crystal & space group & system & theory & remark & result \\
\hline
Zr6MnZn5 & Immm & - & r²SCAN, from the optical spectrum & - & free-carrier plasma energy 2.36 eV \\
ZrSi2-type hafnium digermanide & - & - & r²SCAN+rVV10 & - & spectral width of the hyperbolic region 0.00 eV; C* 3; color coordinate L* 80; a* (redness/greenness) 0.00; b* 3; minimum ħω_p over polarizations 2.47 eV \\
Cu₂MgSiSeS₃ & Cm, no. 8 & - & r²SCAN & - & phonon thermal conductivity κ_ph in the direction where it is highest, from the Boltzmann equation with r2SCAN at 300 K 5.64 W m⁻¹ K⁻¹ \\
Ca₃Al₂Ge₂ & Immm, no. 71 & (001) surface plane & r²SCAN & - & surface energy γ 0.54 J m⁻² \\
MnCoP & Pnma, no. 62 & (100) surface plane & r²SCAN & - & vacuum work function 3.62 eV \\
Bi₃AsTe₆ & R3m, no. 160 & - & r²SCAN+rVV10 & - & rigidity modulus 19 GPa; modulus of elasticity in tension 48 GPa \\
Zr₃NbC₄ & R3̄m, no. 166 & - & r²SCAN & - & net magnetic moment μ 0.00 μB per atom \\
AgSc₅S₈ & F4̄3m, no. 216 & - & ensemble Monte Carlo (on r²SCAN's valleys corrected by HSE06) & - & maximum electron drift velocity 0.883 10⁷ cm/s; field E at which electron v_d reaches 90% of v_max 220 kV/cm; μ_e along the field (Monte Carlo) 78 cm2/V·s; mean electron energy ⟨E⟩ (F = 100 kV/cm) 0.058 eV; electron v_avg from x = 0 to 50 nm under an applied field of 100 kV/cm 0.52 10⁷ cm/s; electron drift velocity at 100 kV/cm 0.54 10⁷ cm/s \\
Sc₃GeTe₂ & Fddd, no. 70 & (103) surface plane & r²SCAN & - & surface energy γ 0.57 J m⁻² \\
Mg2ZnN2 & I4/mmm & temperature: 300 & Boltzmann equation in PET-MAD, on a structure that the potential relaxed and DFT didn't & - & relative coherence contribution to the lattice thermal conductivity at 300 K (BTE, machine-learned potential) 0.43 %; τ_4ph⁻¹/τ_tot⁻¹ for heat-carrying phonons at T = 300 K (machine-learned potential, Boltzmann equation) 6.1 %; phonon mean free path at 50% cumulative lattice thermal conductivity at 300 K (BTE, machine-learning potential) 69.7 nm; lattice thermal conductivity κ_a at 300 K (Boltzmann transport, ML potential) 37.90 W m⁻¹ K⁻¹; b-axis lattice thermal conductivity at 300 K (machine-learned interatomic potential, phonon BTE) 37.90 W m⁻¹ K⁻¹; lattice contribution to the c-axis thermal conductivity at 300 K from Boltzmann transport theory with a machine learning potential (MLP) 46.06 W m⁻¹ K⁻¹ \\
Zn₂Sn₃O₈ & C2/m, no. 12 & - & r²SCAN & - & heat of formation -1.71 eV/atom \\
Na₂Sr₆Ir & Fm3̄m, no. 225 & (211) surface plane & r²SCAN & - & surface energy γ 0.34 J m⁻² \\
SrSnBr₄ & C2/m, no. 12 & (401̄) surface plane & r²SCAN & - & surface energy γ 0.10 J m⁻² \\
Mg5Au4Bi & P4/mmm & - & r²SCAN & - & rigidity modulus 13 GPa; modulus of elasticity in tension 38 GPa \\
YSc₂S₃ & P3̄m1, no. 164 & - & r²SCAN & - & average volume per atom 18.8 Å^3/atom \\
Er₅CuS₄ & C2/m, no. 12 & - & HSE & 4f levels left out & calculated VBM–CBM gap 0.00 eV \\
Tm₂Ni₂Sn & P4/mbm, no. 127 & - & r²SCAN & - & square root of the Fermi-surface average of v_F² 4.88 10⁵ m/s \\
Sc₂Co₃Ga₅ & Ibam, no. 72 & (010) surface plane & r²SCAN & - & surface energy γ 1.56 J m⁻² \\
LiNiZn₃ & Cmcm, no. 63 & - & r²SCAN & - & spectral width of the hyperbolic region 0.00 eV; C* 7; color coordinate L* 77.7; a* (redness/greenness) 6; b* -3; minimum ħω_p over polarizations 6.47 eV \\
GeVO₄ & I4₁md, no. 109 & - & r²SCAN+U & - & largest atomic magnetic moment 0.82 μB; μ_0M 0.00 T; energy gain of the FM state over the most stable alternative spin configuration -2 meV per magnetic atom \\
monoclinic Gd₂MoO₆ & - & - & r²SCAN+U & - & frequency of the most intense infrared-active mode 706 cm⁻¹; integrated intensity of the strongest infrared band 1271 km/mol per formula unit; volume-normalised total infrared band strength 73.38 km/mol per Å³; strongest IR peak intensity normalized to the sum of all IR intensities 15 %; highest zone-centre vibrational wavenumber excluding the longitudinal-optical (LO) shift 867 cm⁻¹ \\
InSbSe₃ & P2₁/m, no. 11 & - & perturbation theory for the dielectric response (r²SCAN) & - & clamped-ion dielectric constant ε_∞ for polaron modeling 13.79 \\
CsNa₂BN₂ & I4/mmm, no. 139 & gap: own, wavelength: 450, height: 90 & r²SCAN with the gap of HSE06, with independent particles & - & highest principal refractive index n_max (450 nm) 2.06 \\
Sr₃Sb₄O₁₂ & Im3̄m, no. 229 & - & r²SCAN & - & rigidity modulus 81 GPa; modulus of elasticity in tension 208 GPa \\